Formula; Case; Functional; Remark; Result
hydroxylated α-cristobalite SiO2(101) (4.9 OH/nm², single silanols); "etch step (*O)SiF3 + HBr(g) → *OH + SiBrF3(g) (HBr breaking the last Si-O back bond; once the site has reacted with 2 HF), 1.63 nm² cell"; transition-state theory on r2SCAN+rVV10; "this method missed its lab check on barriers; a higher saddle may lie on the way; the saddle covers only a later part of the step"; "log10 of the rate of crossing the barrier in s⁻¹ (from the gas at 1 Torr, per free site, 25 °C) -15.0; log10 of the rate of crossing the barrier in s⁻¹ (from the gas at 1 Torr, per free site, 250 °C) -7.8; log10 of the rate of crossing the barrier in s⁻¹ (from the gas at 1 Torr, per free site, 600 °C) -3.9; log10 of the rate constant of crossing the barrier in s⁻¹ (from the start of the path, 25 °C) -10.1; log10 of the rate constant of crossing the barrier in s⁻¹ (from the start of the path, 250 °C) -0.2; log10 of the rate constant of crossing the barrier in s⁻¹ (from the start of the path, 600 °C) 5.2"
dimerized Si(100)-(2×1) with one terminal Si-H bond per dimer atom; etch step (*Si)2(*SiH)SiCl + HF(g) → (*Si)2SiClF + *SiH2 (HF breaking the Si-Si dimer bond), 1.18 nm² cell; transition-state theory on HSE06-D3(BJ)//r2SCAN+rVV10 with a ωB97M-V cluster correction; r2SCAN+rVV10 missed its lab check on barriers; "log10 of the rate of crossing the barrier in s⁻¹ (from the gas at 1 Torr, per free site, 25 °C) -21.0; log10 of the rate of crossing the barrier in s⁻¹ (from the gas at 1 Torr, per free site, 250 °C) -10.7; log10 of the rate of crossing the barrier in s⁻¹ (from the gas at 1 Torr, per free site, 600 °C) -5.0; log10 of the rate constant of crossing the barrier in s⁻¹ (from the adsorbed state, 25 °C) -15.8; log10 of the rate constant of crossing the barrier in s⁻¹ (from the adsorbed state, 250 °C) -3.6; log10 of the rate constant of crossing the barrier in s⁻¹ (from the adsorbed state, 600 °C) 2.9"
Si0.5Ge0.5(100)-(2×1), with one H on each dimer atom; reaction Si-H* + ZrCl4 → Si-ZrCl3* + HCl (ligand exchange on a hydrogen-ended surface), 1.22 nm² cell; transition-state theory on ωB97M-V//r2SCAN+rVV10; "not checked against measurements; one random arrangement of the alloy; the products lie above the transition state"; "log10 of the rate of crossing the barrier in s⁻¹ (from the gas at 1 Torr, per free site, 100 °C) -14.3; log10 of the rate of crossing the barrier in s⁻¹ (from the gas at 1 Torr, per free site, 200 °C) -10.8; log10 of the rate of crossing the barrier in s⁻¹ (from the gas at 1 Torr, per free site, 300 °C) -8.5; log10 of the rate of crossing the barrier in s⁻¹ (from the gas at 1 Torr, per free site, 400 °C) -6.9; log10 of the rate constant of crossing the barrier in s⁻¹ (from the adsorbed state, 100 °C) -10.5; log10 of the rate constant of crossing the barrier in s⁻¹ (from the adsorbed state, 200 °C) -5.5"